MgFeF4(100) surface in No. 65, 6.7 Å thick
functional: GGA-PBEsol
γ_surf: 0.49 J/m2

Rb2PdC2(11-20) surface in No. 164, 5.3 Å thick
functional: PET-OMat-S+D3(BJ) (machine-learned potential)
γ_surf: 0.32 J/m2

Al3PSb2(100) surface in No. 44, 8.4 Å thick
functional: GGA-PBEsol
γ_surf: 0.67 J/m2

Ag in Fm-3m, (001) surface, 6.2 Å film
functional: SCC-DFTB (tight binding)
γ_surf: 1.26 J/m2
experimental value: Ag (Fm-3m): mean surface energy 1.14 J/m² (crystal-vapor)

β-SrSi2(100) surface in No. 141, 6.6 Å thick
functional: GGA-PBEsol
γ_surf: 0.93 J/m2

MgF2 in Pa-3, (001) surface, 7.5 Å film
functional: GGA-PBEsol
remark: doubtful: it includes the strain energy of another functional's geometry
γ_surf: 0.85 J/m2

AgInGe2O6 in R-3, (11-20) surface, 7.8 Å film
functional: GGA-PBEsol
γ_surf: 0.55 J/m2

Ruddlesden-Popper Ba2PbO4(001) surface, 6.6 Å thick
functional: optB88-vdW
remark: doubtful: it includes the strain energy of another functional's geometry
γ_surf: 0.85 J/m2

LaFeSi(101) surface in No. 129, 10.5 Å thick
functional: PW91
remark: doubtful: it includes the strain energy of another functional's geometry
γ_surf: 1.42 J/m2

hexagonal VSi2(0001) surface, 6.4 Å thick
functional: GGA-PBE
γ_surf: 2.08 J/m2

ordered In0.8Al0.2Sb(11-20) surface in No. 160, 4.6 Å thick
functional: PET-OMat-S (machine-learned potential)
γ_surf: 0.32 J/m2

MnP-type PtSi(001) surface, 6.0 Å thick
functional: MACE-MPA-0 (machine-learned potential)
γ_surf: 1.27 J/m2